First-principles data

HfZrO4 (Pc), C-Ta pair (C(O)–Ta(Hf)), polar orthorhombic phase, Hf and Zr in alternate (001) planes, charge -1, on the O site with 2 Hf at 2.12 to 2.24 Å and 2 Zr at 2.15 to 2.26 Å, atom: Ta with 1 C at 1.94 Å and 6 O at 2.00 to 2.29 Å, part of the defect; PBEsol ΔSCF on r2SCAN geometries (remark: such values missed their lab check, which had only other elements; the frozen core may make Ta's shifts 10 to 20% too large); core-level Ta 4f binding-energy shift (relative to Ta on Hf's site at charge +1): -1.73 eV
(0001)-oriented α-quartz SiO2 with 2 Cl in place of each of 7.0 O atoms per nm² of its originally bare, siloxane-bridged surface, removal of one surface atom as SiCl4(g), 1.44 nm² supercell; rev-vdW-DF2//r2SCAN+rVV10 (remark: not checked against measurements; a rebuilt layer, which a real surface needn't reach; an upper bound); removal energy (at the easiest site found, with any ligands taken from the surface): 0.23 eV
reaction Co(CO)4(g) + SiHCl3(g) + H2(g) → CoSi(s) + 4 CO(g) + 3 HCl(g); RPBE//rev-vdW-DF2 (remark: this method missed its lab check, putting depositions too far uphill); electronic reaction energy: 3.23 eV; reaction free energy with each gas at 1 bar (200 °C): 0.51 eV; reaction free energy with each gas at 1 bar (300 °C): -0.01 eV; reaction free energy with each gas at 1 bar (400 °C): -0.53 eV
otherwise pristine GaP(110) surface, reaction SiH3* → SiH2* + H* (decomposition of an adsorbed fragment; the group's H moves to a surface Ga atom that is two bonds from its site, and its Si atom bonds to a surface P atom that is three or more bonds from its site) at two bonded surface atoms (Ga-SiH3 and P-H), cell area 1.25 nm²; RPBE//r2SCAN+rVV10 (remark: not checked against measurements); reaction energy: 0.12 eV; reaction energy (to the product, at the best site found): -0.03 eV
monoclinic HfO2 (P21/c), Ir on Hf's site, charge 0, spin 1/2, about C1 symmetry, nucleus: O with 3 Hf at 2.08 to 2.13 Å, 2.67 Å from the atom with the most spin; r2SCAN on HSE06 geometries (remark: in a test radical the isotropic part was over 25% off the all-electron value); isotropic ¹⁷O hyperfine coupling a: -29.6 MHz; axial ¹⁷O hyperfine coupling b (A∥ = a + 2b): -11.5 MHz
amorphous In-Zn oxide (In:Zn = 1:3), In atom (bonded to 6 O; 3.52 Å from the defect) at interstitial H (charge -1; as H on metal; nearest metals Zn at 1.6 Å, In at 1.9 Å, Zn at 2.7 Å, Zn at 3.0 Å and Zn at 3.1 Å); r²SCAN (remark: not checked against measurements; a learned potential made the glass; usually not the lowest form at this charge; without the cell's charged background, about 0.2 eV higher per unit of positive charge; with the core hole its sign may differ); initial-state In 1s binding-energy shift (relative to its element's mean in the defect-free film): 0.03 eV; initial-state In 1s binding-energy shift (relative to the same atom without the defect): 0.04 eV
Ni (Fm-3m), (553) surface, unreconstructed, vicinal to (111); r2SCAN+rVV10 on rescaled PBEsol geometries (remark: not checked against measurements); surface energy: 2.7 J/m² [observed: Ni (Fm-3m): mean surface energy 2.28 J/m²]
a-InGaO (In:Ga = 1:1), Ga atom (bonded to 4 O; 3.17 Å from the defect) at an O vacancy (charge +2; the missing O was bonded to 3 In and 1 Ga; nearest metals In at 2.4 Å, In at 2.5 Å, Ga at 2.7 Å, In at 2.7 Å and Ga at 3.2 Å); r²SCAN (remark: such values missed their lab check; a learned potential made the glass; the structure isn't a minimum in HSE06); quadrupole coupling C_Q of ⁷¹Ga: 10.2 MHz; field-gradient asymmetry η: 0.88
H-terminated 2×1 diamond(100) surface (one H per dimer atom) carrying 3.0 adsorbed HF per nm², 1.01 nm² supercell; HSE06//r2SCAN+rVV10 (remark: a rebuilt layer, which a real surface needn't reach; r2SCAN+rVV10 missed its lab check on level shifts); shift of the vacuum level from the unmodified surface (against the potential deep in the slab): 0.79 eV
cubic BN (F-43m), B PKA, one simulation of a primary knock-on atom with 4 bonds to nitrogen, 0 K cell of 184 atoms, launched with 61.6 eV roughly 3° off [-1-1-1] and 68° from head-on toward a bonded neighbor, launch line passing 0.2 Å from the nitrogen atom 4.7 Å ahead; r2SCAN molecular dynamics; distance of the struck atom from its site (at 22.57 fs): 3.61 Å; distance of the struck atom from its site (at 34.05 fs): 3.19 Å; distance of the struck atom from its site (at 50.86 fs): 2.53 Å; distance of the struck atom from its site (at 75.93 fs): 0.25 Å; distance of the struck atom from its site (at 114.8 fs): 0.79 Å; distance of the struck atom from its site (at 172.29 fs): 0.23 Å
the reaction CH2OH* → CHOH* + H* on Si-terminated HfSi(210) (axes b < c < a); harmonic transition-state theory on RPBE//rev-vdW-DF2; log10 of the forward rate constant in s⁻¹ (200 °C): 3.8; log10 of the forward rate constant in s⁻¹ (300 °C): 5.4; log10 of the forward rate constant in s⁻¹ (400 °C): 6.6; log10 of the backward rate constant in s⁻¹ (300 °C, per site at unit coverages): 6.2
Re(0001) at a terrace loading of 3.8 Cl/nm², etch step *ReCl2 + *Cl → ReCl3(g) (the Re is an adatom, and takes Cl from the terrace), 1.05 nm² supercell; r2SCAN+rVV10 (remark: not checked against measurements; a lower path may exist; the products lie above the transition state; the saddle covers only part of the step; the saddle may be that of another motion); activation barrier: 0.47 eV
the gas-phase abstraction Ni(tmeda)Cl2 + Cl → Ni(CH3N(CH3)CH2CHN(CH3)CH3)Cl2 + HCl, tmeda: tetramethylethylenediamine; ωB97X-D3(BJ) (remark: spin-contaminated); activation entropy at 298 K and 1 bar (from separated reactants, doublet path): -119.4 J/(mol K); zero-point contribution to the activation enthalpy (from separated reactants, doublet path): -18.2 kJ/mol
gas-phase dissociative electron attachment e⁻ + VCl3(OSiMe3) → VCl3 + OSiMe3⁻; B2GP-PLYP-D3(BJ)//ωB97X-D3(BJ) (remark: not checked against measurements); thermochemical threshold energy at 0 K: 1.46 eV
nitrided SiO2 on the 4H-SiC{0001} faces, C atom (bonded to 1 H at 1.11 Å and 3 Si at 1.84 to 1.88 Å; bonded to the added H; 1.1 Å into the 4H-SiC from the interface at the C face (000-1) of 4H-SiC) at interstitial H (charge -1; 2.1 Å into the 4H-SiC from the interface at the C face (000-1) of 4H-SiC) in a stack; HSE06 ΔSCF (remark: atoms' shifts narrowly missed their lab check; one small model of the interface); core-level C 1s binding-energy shift (relative to the mean line inside the 4H-SiC without the defect): -0.54 eV
bare TiN(100), ordered monolayer of the alcohol C12H26O (R-OH → RO* + ½ H2, R = dodecyl), 3.2 molecules per nm², 2 per cell; optB88-vdW on rev-vdW-DF2 geometries (remark: not checked against measurements; noisy by about 0.05 eV); work function of the uncoated surface: 3.19 eV
reaction Mo(C6H6)2(g) + 3 N2H4(g) → Mo(s) + C6H6(g) + 6 HCN(g) + 6 H2(g); CCSD(T) with measured sublimation enthalpies; reaction enthalpy at 298 K: 2.60 eV
amorphous multicomponent oxide with In, Ga and Zn cations in a mole ratio of 1:3:2, Zn atom (bonded to 4 O; 3.79 Å from the defect) at an O vacancy (charge +2; the missing O was bonded to 1 In, 1 Ga and 2 Zn; nearest metals Ga at 2.0 Å, Zn at 2.1 Å, Zn at 2.5 Å, In at 2.7 Å and Ga at 3.5 Å); r²SCAN (remark: such values missed their lab check; a learned potential made the glass; includes a lasting rearrangement of the glass); quadrupole coupling C_Q of ⁶⁷Zn: 20.3 MHz; field-gradient asymmetry η: 0.43
N DB with two Si back bonds near the Si3N4/(001) Si interface, 1.6 Å into the amorphous Si3N4 from interface 1, total charge 0, reaction: N-H → bare N + H in a nearby bond; r2SCAN + harmonic transition-state theory (remark: one path at one site in one model; the bonds that change differ from those named; only H's modes are counted; no tunnelling; not checked against measurements); kinetic isotope effect on the forward rate, hydrogen over deuterium (at 125 °C): 5.8; kinetic isotope effect on the forward rate, hydrogen over deuterium (at 400 °C): 2.9
As-on-Ga substitution close to the Al2O3/In0.5Ga0.5As(001) interface, In0.5Ga0.5As cation-terminated, 0.6 Å beneath interface 1 in In0.5Ga0.5As, upper cation-terminated (001) In0.5Ga0.5As–Al2O3 interface; HISS (remark: one site in one model; shallow levels aren't counted); stable charge with the Fermi level at the VBM of In0.5Ga0.5As: 2 e; stable charge with the Fermi level at the CBM of In0.5Ga0.5As: 0.00 e
a Si vacancy near the interface of SiO2 on relaxed Si0.25Ge0.75(001), 2.4 Å into the Si0.25Ge0.75 from interface 1, at a site bonded to 2 Ge + 2 Si; TASK (remark: one site in one model; shallow levels aren't counted; includes a wider rearrangement of the stack); stable charge with the Fermi level at the VBM of Si0.25Ge0.75: -1 e; stable charge with the Fermi level at the CBM of Si0.25Ge0.75: -2 e
intermediate of the gas-phase protolysis Ru(CH3)Cp(CO)2 + CH3OH → Ru(CH3O)Cp(CO)2 + CH4, singlet, in which the incoming O or N is bound to a CO's carbon; ωB97M-V//ωB97X-D3(BJ) (remark: not checked against measurements); enthalpy at 298 K relative to the separated reactants: 41.5 kJ/mol
reaction Al(EtCp)I2* → Al(EtCp)I* + I* on Al-terminated Ni2Al3(10-11); harmonic transition-state theory on rev-vdW-DF2 (remark: this method missed its lab check on barriers; an adsorbate's ring lies on the surface, and has nearly left its metal); log10 of the forward rate constant in s⁻¹ (200 °C): 12.0; log10 of the forward rate constant in s⁻¹ (300 °C): 12.0; log10 of the forward rate constant in s⁻¹ (400 °C): 12.1
reactant-side complex (gas-phase protolysis, Ru(NH2)2F3 + NH3 → Ru(NH2)3F2 + HF), multiplicity = 2; ωB97X-D3(BJ); Ru-F distance (bond that the reaction breaks): 1.89 Å; Ru-F Mayer bond order (bond that the reaction breaks): 0.70; H-N distance (bond that the reaction breaks): 1.02 Å; H-N Mayer bond order (bond that the reaction breaks): 0.96; Ru-N distance (bond that the reaction forms): 2.21 Å; Ru-N Mayer bond order (bond that the reaction forms): 0.44
AlN, O-Zr pair (O(N)–Zr(Al)), charge +1, spin 1/2, about Cs symmetry, nucleus: Al with 4 N at 1.86 to 1.93 Å, 2.95 Å from the atom with the most spin, mean of 2 alike; PBEsol on HSE06 geometries (remark: the isotropic part lacks core polarization); isotropic ²⁷Al hyperfine coupling a: 8.67 MHz; axial ²⁷Al hyperfine coupling b (A∥ = a + 2b): -0.51 MHz
hydroxylated α-Al2O3(0001) slab carrying 15.3 bridging OH groups per square nanometer of surface, Ru atom (in a molecule with no bond to the surface; bonded to 7 C) of intact adsorbed tricarbonyl(2,3-dimethylbutadiene)ruthenium, at a coverage of 0.73/nm²; r2SCAN ΔSCF on r2SCAN+rVV10 geometries (remark: not checked against measurements; less sure for a transition metal in a compound); core-level Ru 3d5/2 binding-energy shift (relative to Ru bonded to 7 C in gaseous Ru(dmbd)(CO)3): -1.28 eV; initial-state part of the Ru 3d5/2 shift (relative to Ru bonded to 7 C in gaseous Ru(dmbd)(CO)3): -0.60 eV; final-state (screening) part of the Ru 3d5/2 shift (relative to Ru bonded to 7 C in gaseous Ru(dmbd)(CO)3): -0.68 eV
regular Hf atom (as a self-trapping site) near the interface of HfO2/SiO2 on Si(001) (model 2), 0.5 Å into the amorphous SiO2 from interface 2, the first interface of SiO2 with HfO2, at a site bonded to 5 O, Fermi level at the VBM of Si; HISS (remark: one site in one model; not checked against measurements); formation energy from the neutral site as built (charge 0): 0.00 eV
amorphous Ta2O5 bearing 4.7 OH groups per square nanometer, Al atom (in C3H7AlO; bonded to O, and to 3 O of the surface) of the adsorbed product of the step O-H* + O-AlMe(OiPr)* → (O)2Al(OiPr)* + CH4 (earlier: AlMe2(OiPr) monomer binds at O-H and loses Me as CH4), at a coverage of 0.79/nm²; PBEsol ΔSCF on r2SCAN+rVV10 geometries (remark: not checked against measurements; one small patch, and a learned potential made the glass; the surface is metastable, as it has a lower form; the product may have lower forms); core-level Al 2p3/2 binding-energy shift (relative to Al bonded to O and 2 C in gaseous AlMe2(OiPr)): -0.22 eV
amorphous Ga2O3, O atom (bonded to 3 Ga; 2.55 Å from the defect) at an O vacancy holding one H (charge +1; as H on metal; the missing O was bonded to 3 Ga; nearest metals Ga at 1.9 Å, Ga at 2.2 Å, Ga at 2.6 Å, Ga at 2.7 Å and Ga at 2.9 Å); r²SCAN (remark: not checked against measurements; a learned potential made the glass; without the cell's charged background, about 0.2 eV higher per unit of positive charge; with the core hole its sign may differ); initial-state O 1s binding-energy shift (relative to its element's mean in the defect-free film): 0.71 eV; initial-state O 1s binding-energy shift (relative to the same atom without the defect): 0.12 eV
N-covered Nb(110) at a coverage of 9.8 N atoms/nm², starting from the clean surface, 0.92 nm² supercell; r2SCAN+rVV10 (remark: a rebuilt layer, which a real surface needn't reach); mean Bader charge before the modification (surface Nb bonded to 1 N of the added atoms): 0.05 e; mean Bader charge after the modification (surface Nb bonded to 1 N of the added atoms): 0.33 e; mean length of the intact back bonds to Nb before the modification (surface Nb bonded to 1 N of the added atoms): 2.845 Å; mean length of the intact back bonds to Nb after the modification (surface Nb bonded to 1 N of the added atoms): 2.931 Å
wurtzite AlN with In on 8.33% of the cation sites and Lu on 8.33% of the cation sites, stress-free, one quasi-random Al40In4Lu4N48 cell, uniform polarization reversal through the layered hexagonal structure; PBEsol (remark: not checked against measurements); switching barrier: 216.3 meV per formula unit; energy of the reversed state relative to the start, with the dopants left in place: 4.2 meV per formula unit; spontaneous polarization (half the charge switched along c): 125.8 μC/cm²
zircon (ZrSiO4), Al-Al pair (Al(Si)–Al(Si)), charge -1, spin 1/2, about Cs symmetry, nucleus: O with 1 Si at 1.63 Å and 2 Zr at 2.13 to 2.32 Å, 2.79 Å from the atom with the most spin, mean of 2 alike; HSE06 (remark: this charge is never the stable one; the sign means little, as η is near 1); quadrupole coupling eQVzz/h of ¹⁷O: 2.82 MHz; field-gradient asymmetry η: 0.90